Calculated properties

r2SCAN+rVV10 gives GeSi11C12 [Pm] a mass density of 3.49 g/cm³, an energy above the lowest-energy combination of other phases of 36 meV per atom and an atomization energy per atom of 6.49 eV/atom.
r2SCAN predicts that cubic Ti$_{12}$SiN$_{16}$ [I$\bar{4}$3m, no. 217] has a mass density of 4.73 g/cm³, an energy above the lowest-energy combination of other phases of 36 meV per atom, an atomization energy per atom of 6.46 eV/atom and a D(E$_{F}$) of 0.29 per eV per atom.
r2SCAN gives monoclinic Li$_{4}$ScHf$_{2}$N$_{5}$ [P2$_{1}$/m, no. 11] a mass density of 6.82 g/cm³, an energy above the lowest-energy combination of other phases of 2 meV per atom and an atomization energy per atom of 5.41 eV/atom.
r2SCAN predicts that orthorhombic Sc$_{3}$Ti$_{2}$Ge$_{3}$ [Cmcm, no. 63] has a mass density of 4.86 g/cm³, an energy above the lowest-energy combination of other phases of 101 meV per atom, an atomization energy per atom of 4.89 eV/atom and a D(E$_{F}$) of 0.52 per eV per atom.
r2SCAN predicts that orthorhombic Ag$_{2}$ZnF$_{4}$ [Pbca, no. 61] has a mass density of 6.29 g/cm³, an energy above the lowest-energy combination of other phases of 21 meV per atom and an atomization energy per atom of 3.29 eV/atom.
r2SCAN predicts that orthorhombic BaSrLaInO$_{5}$ [Pnma, no. 62] has a mass density of 6.12 g/cm³, an energy above the lowest-energy combination of other phases of 42 meV per atom and an atomization energy per atom of 5.52 eV/atom.
r2SCAN predicts that hexagonal Ni$_{5}$ZnGe$_{3}$ [P6$_{3}$/mcm, no. 193] has a mass density of 8.92 g/cm³, an energy above the lowest-energy combination of other phases of 88 meV per atom, an atomization energy per atom of 4.22 eV/atom and a D(E$_{F}$) of 0.37 per eV per atom.
r2SCAN predicts that trigonal Ac$_{2}$O$_{3}$ [P$\bar{3}$m1, no. 164] has a mass density of 9.09 g/cm³ and an atomization energy per atom of 6.70 eV/atom. As measured, it has a density of 9.19 g/cm³ (hexagonal La2O3 type, X-ray diffraction).
r2SCAN+rVV10 predicts that monoclinic SrSeO$_{3}$ [P2$_{1}$/m, no. 11] has a mass density of 4.76 g/cm³, an energy above the lowest-energy combination of other phases of -134 meV per atom and an atomization energy per atom of 4.75 eV/atom.
r2SCAN gives orthorhombic Cu$_{15}$Se$_{8}$ [Pmn2$_{1}$, no. 31] a mass density of 6.80 g/cm³, an energy above the lowest-energy combination of other phases of 48 meV per atom, an atomization energy per atom of 3.54 eV/atom and a D(E$_{F}$) of 0.32 per eV per atom.
r2SCAN gives Ba3HfO5 [P4/nmm] a mass density of 6.52 g/cm³ and an atomization energy per atom of 6.10 eV/atom.
r2SCAN gives orthorhombic PrOs$_{2}$B$_{2}$ [Fddd, no. 70] a mass density of 11.85 g/cm³, an energy above the lowest-energy combination of other phases of -53 meV per atom and a D(E$_{F}$) of 0.36 per eV per atom.
r2SCAN predicts that monoclinic Y$_{2}$Sn(CN$_{2}$)$_{4}$ [P2$_{1}$/m, no. 11] has a mass density of 3.72 g/cm³, an energy above the lowest-energy combination of other phases of 44 meV per atom and an atomization energy per atom of 5.99 eV/atom.
r2SCAN gives wurtzite-derived CdGeN$_{2}$ a mass density of 6.72 g/cm³, an energy above the lowest-energy combination of other phases of -10 meV per atom and an atomization energy per atom of 3.72 eV/atom.
r2SCAN predicts that HfNbO₃N [P2₁] has a mass density of 8.23 g/cm³, an energy above the lowest-energy combination of other phases of 54 meV per atom and an atomization energy per atom of 7.19 eV/atom.
vdW-DF3-opt2 predicts that trigonal CuNb$_{8}$Si$_{2}$S$_{16}$F$_{6}$ [P3m1, no. 156] has a mass density of 4.00 g/cm³, an energy above the lowest-energy combination of other phases of 45 meV per atom and a D(E$_{F}$) of 0.40 per eV per atom.
r2SCAN predicts that Ag2InAlO4 [P-3m1] has a mass density of 6.82 g/cm³, an energy above the lowest-energy combination of other phases of 96 meV per atom and an atomization energy per atom of 4.50 eV/atom.
r2SCAN+rVV10 predicts that body-centered cubic Ta has a mass density of 16.80 g/cm³, an atomization energy per atom of 8.34 eV/atom and a D(E$_{F}$) of 1.211 per eV per atom. In the lab, it shows a density of 16.654 g/cm³ (at STP) and a cohesive energy of 8.089 eV per atom.
r2SCAN+rVV10 gives NbSe2 [P63/mmc] a mass density of 6.30 g/cm³, an energy above the lowest-energy combination of other phases of 21 meV per atom, an atomization energy per atom of 5.05 eV/atom and a D(E$_{F}$) of 0.49 per eV per atom. In the lab, NbSe2 (2H, P63/mmc) shows a density of 6.3 g/cm³.
r2SCAN+rVV10 gives CrO3 [Ama2] a mass density of 3.02 g/cm³, an energy above the lowest-energy combination of other phases of 43 meV per atom and an atomization energy per atom of 4.73 eV/atom. As measured, it has a density of 2.74 g/cm³ and a cohesive energy of 1733.6 kJ/mol (298 K).
HSE06 gives monoclinic W$_{9}$TeO$_{30}$ [P2$_{1}$/m, no. 11] (non-spin-polarized) a mass density of 6.85 g/cm³.
r2SCAN gives cubic Mo$_{3}$Sb [Pm$\bar{3}$n, no. 223] a mass density of 10.31 g/cm³, an energy above the lowest-energy combination of other phases of 103 meV per atom, an atomization energy per atom of 4.76 eV/atom and a D(E$_{F}$) of 0.58 per eV per atom.
r2SCAN predicts that trigonal Pt$_{2}$Ti$_{4}$N$_{3}$ [P$\bar{3}$m1, no. 164] has a mass density of 9.97 g/cm³, an atomization energy per atom of 6.47 eV/atom and a D(E$_{F}$) of 0.369 per eV per atom.
r2SCAN gives GeB6 [R-3m] a mass density of 3.44 g/cm³, an atomization energy per atom of 5.77 eV/atom and a D(E$_{F}$) of 0.051 per eV per atom.
r2SCAN predicts that cubic Mg$_{2}$PdCu [Fm$\bar{3}$m, no. 225] has a mass density of 5.86 g/cm³, an energy above the lowest-energy combination of other phases of 35 meV per atom, an atomization energy per atom of 3.24 eV/atom and a D(E$_{F}$) of 0.32 per eV per atom.
r2SCAN+U+rVV10 predicts that triclinic Co$_{8}$AlTi$_{3}$TcSi$_{16}$O$_{51}$ [P1, no. 1] has a mass density of 2.79 g/cm³ and an energy above the lowest-energy combination of other phases of 95 meV per atom.
r2SCAN+rVV10 predicts that orthorhombic Cs$_{3}$AsS$_{4}$ [Pnma, no. 62] has a mass density of 3.68 g/cm³, an energy above the lowest-energy combination of other phases of -76 meV per atom and an atomization energy per atom of 3.32 eV/atom.
r2SCAN gives orthorhombic ZrNiAs [Pnma, no. 62] a mass density of 8.13 g/cm³, an energy above the lowest-energy combination of other phases of 2 meV per atom, an atomization energy per atom of 5.36 eV/atom and a D(E$_{F}$) of 0.45 per eV per atom.
r2SCAN gives monoclinic Ag$_{23}$PbTcSb$_{7}$O$_{32}$ [C2, no. 5] a mass density of 7.68 g/cm³, an energy above the lowest-energy combination of other phases of 44 meV per atom and an atomization energy per atom of 3.66 eV/atom.
r2SCAN+rVV10 gives tetragonal Zn$_{5}$P$_{2}$Se$_{2}$ [P$\bar{4}$m2, no. 115] a mass density of 5.09 g/cm³, an energy above the lowest-energy combination of other phases of 37 meV per atom and an atomization energy per atom of 2.80 eV/atom.
r2SCAN predicts that tetragonal ZrP$_{2}$ [P4/nmm, no. 129] has a mass density of 5.02 g/cm³, an energy above the lowest-energy combination of other phases of 39 meV per atom, an atomization energy per atom of 5.20 eV/atom and a D(E$_{F}$) of 0.32 per eV per atom. In experiments on ZrP2 (phase not stated), the density is 5.1 g/cm³ (orthorhombic).
r2SCAN+rVV10 gives tetragonal Na$_{2}$Pd$_{5}$AlI$_{2}$Cl$_{2}$ [I4/mmm, no. 139] a mass density of 5.84 g/cm³, an atomization energy per atom of 3.64 eV/atom and a D(E$_{F}$) of 0.801 per eV per atom.